Computed values

At the HSE06 level, Zn4K2SrRb5Ge4 (P1) (middle pair) shows a computed gap between the highest occupied and lowest unoccupied levels of 0.000 eV.
At the LDA level, Hg5S2Te3 (F222) shows a computed gap between the highest occupied and lowest unoccupied levels of 0.000 eV.
According to HSE06, Si-site Ni (site 1 of 2) in 4H-silicon carbide (P63mc) (25% Ni) has a computed gap between the highest occupied and lowest unoccupied levels of 0.000 eV.
According to sX-LDA, Se-site As in Zn2OSe (I-42d) (1 in 8) has a computed gap between the highest occupied and lowest unoccupied levels of 0.465 eV, a net spin magnetic moment per cell of 1 Bohr magnetons and a largest atomic spin magnetic moment of 0.338 Bohr magnetons.
According to DD-RSH-CAM, Ce substituting for La in Mg2LaNbN4 (Pmn21) (1 in 4) has a computed gap between the highest occupied and lowest unoccupied levels of 3.623 eV, a net spin magnetic moment per cell of 1 Bohr magnetons and a largest atomic spin magnetic moment of 0.926 Bohr magnetons.
At the HSE06 level, Hg7Se2Te5 (Cm) shows a computed gap between the highest occupied and lowest unoccupied levels of 0.032 eV.
At the mBJ level, a neutral Li-on-Sb antisite in NaLi2Sb (Fm-3m) (32-atom cell) shows a computed gap between the highest occupied and lowest unoccupied levels of 0.000 eV.
According to HSE06, Zn substituting for Ga (site 1 of 2) in Ga3AlN2P2 (Amm2) (1 in 18) has a computed gap between the highest occupied and lowest unoccupied levels of 0.000 eV.
At the HSE06 level, Si-site O in β-molybdenum disilicide (1 in 18) shows a computed gap between the highest occupied and lowest unoccupied levels of 0.000 eV.
According to PBEsol, Cu-site Ru in stannite copper cadmium germanium selenide (I-42m) (10% Ru) (remark: doubtful: the moment doesn't fit the electron count, so bands are partly filled on this k-mesh) has a computed gap between the highest occupied and lowest unoccupied levels of 0.000 eV.
At the DD-RSH-CAM level, Nb substituting for Zr in K2Ag2ZrTe4 (C222) (1 in 4) shows a computed gap between the highest occupied and lowest unoccupied levels of 1.651 eV, a net spin magnetic moment per cell of 1 Bohr magnetons and a largest atomic spin magnetic moment of 0.805 Bohr magnetons.
According to HSE06+D3(BJ), Pt2SnS2Se4 (P3m1) has a computed gap between the highest occupied and lowest unoccupied levels of 0.191 eV.
At the LDA level, O-site As (site 1 of 4) in m-lanthanum vanadate (1 in 16) shows a computed gap between the highest occupied and lowest unoccupied levels of 0.441 eV.
At the r2SCAN level, a neutral O vacancy (site 1 of 4) in V3MgO4F4 (Pm) (24-atom cell) shows a computed gap between the highest occupied and lowest unoccupied levels of 0.000 eV.
At the PBEsol level, In7TiAs5Sb3 (Cm) (middle pair) (remark: doubtful: the moment doesn't fit the electron count, so bands are partly filled on this k-mesh) shows a computed gap between the highest occupied and lowest unoccupied levels of 0.000 eV.
According to r2SCAN, Cu-site Ru in stannite SnHgCu2Te4 (1 in 8) has a computed gap between the highest occupied and lowest unoccupied levels of 0.000 eV.
According to HSE06, In-site Si (next to 3 As and 1 Sb) in GaIn3AsSb3 (R3m) (1 in 12) has a computed gap between the highest occupied and lowest unoccupied levels of 0.000 eV.
According to HSE06, La-site Ca in LaSbP2 (Cm) (1 in 9) has a computed gap between the highest occupied and lowest unoccupied levels of 0.000 eV.
According to PBEsol, Si-site Pd in K2NiF4-type dicalcium silicate (I4/mmm) (1 in 5) has a computed gap between the highest occupied and lowest unoccupied levels of 1.861 eV.
At the r2SCAN50 level, a neutral Ti vacancy in Ti2Cl3Br3 (P-62m) (24-atom cell) shows a computed gap between the highest occupied and lowest unoccupied levels of 3.427 eV.
According to LDA, Ti-site Ca in 1T-titanium disulfide (P-3m1) (1 in 9) has a computed gap between the highest occupied and lowest unoccupied levels of 0.000 eV.
At the HSE06 level, a neutral Mo vacancy (next to 6 Se) in Mo2Se3Te (R3m) (24-atom cell) (remark: doubtful: the moment doesn't fit the electron count, so bands are partly filled on this k-mesh) shows a computed gap between the highest occupied and lowest unoccupied levels of 0.000 eV, a net spin magnetic moment per cell of 1.5 Bohr magnetons and a largest atomic spin magnetic moment of 0.319 Bohr magnetons.
At the AM05 level, S-site As in SnCu2SSe2 (Cm) (1 in 6) shows a computed gap between the highest occupied and lowest unoccupied levels of 0.000 eV.
At the RS-DDH level, B-site Te in silver tetracyanoborate (AgBC4N4) (P-43m) (1 in 4) shows a computed gap between the highest occupied and lowest unoccupied levels of 3.688 eV, a net spin magnetic moment per cell of 1 Bohr magnetons and a largest atomic spin magnetic moment of 0.221 Bohr magnetons.